First-principles data

aluminum nitride (AlN), substitutional platinum impurity at the aluminum site, charge -1, spin 1, about Cs symmetry, nucleus: N with 4 Al at 1.90 to 1.91 Å, 3.05 Å from the atom with the most spin
functional: PBEsol on HSE06 geometries
a_iso(¹⁴N): 6.88 MHz
nitrogen-14 anisotropic hyperfine parameter (A∥ − a)/2: 1.08 MHz
atomic spin population (Voronoi partitioning): 0.050 electrons